Ca3AlN3 (space group #14); r2SCAN+U ΔSCF, scaled to measurement; est. lowest Eu(II) 4f-to-5d transition energy in absorption: 1.71 eV